1. Pd5AuInSb in Amm2: PBEsol crystallographic density Dx 12.44 g/cc, average nearest-neighbor distance ⟨dNN⟩ 2.767 Å, lattice constant a 4.654 Å, length of lattice vector b 5.713 Å, c-axis length 9.697 Å, avg. distance from Pd to its 12 NNs 2.836 Å
2. YCu2Si2, (100)-oriented film, around 8 angstroms thick, outermost copper swapped out for gold: HSE06 theoretical band gap 0.00 eV